Within HSE, B_Si–Se_Si in diamond cubic silicon in Fd-3m, No. 227 (charge 0, spin 1/2, about Cs symmetry, nucleus: Si with 4 Si at 2.36 Å, 8.07 Å from the atom with the most spin, mean of 2 alike) (remark: probably depends on the cell's size; the isotropic part lacks core polarization) is found to have an A_iso(²⁹Si) of -13.5 MHz and an A_dip(²⁹Si) (A∥ = A_iso + 2A_dip) of -0.34 MHz.
Vanadium at the Si position in 4H-silicon carbide in P63mc, No. 186 (4H polytype, charge -1, spin 1, on the quasi-cubic site of Si, about C3v symmetry, nucleus: Si with 4 C at 1.84 to 1.90 Å, 3.09 Å from the atom with the most spin, mean of 6 alike) was studied in r2SCAN on HSE06 geometries (remark: the isotropic part lacks core polarization), where its A_iso(²⁹Si) equals -19.5 MHz and its A_dip(²⁹Si) (A∥ = A_iso + 2A_dip) equals -0.96 MHz.
Mn_i in zincblende SiGe (an ordered alloy, charge +2, spin 5/2, about Td symmetry, nucleus: Si with 4 Ge at 2.40 Å, 6.07 Å from the atom with the most spin, mean of 12 alike) was studied in PBEsol on HSE06 geometries (remark: the isotropic part lacks core polarization), where its A_iso(²⁹Si) equals -0.42 MHz and its A_dip(²⁹Si) (A∥ = A_iso + 2A_dip) equals -0.27 MHz.